DFT results

HISS predicts that the (0 1 0) surface plane of monoclinic ReCoSr$_2$O$_6$ in No. 14 (t$_{film}$ = 5.5 Å) (remark: not the ground state) has a net magnetic moment μ of 0.2 Bohr magnetons per atom.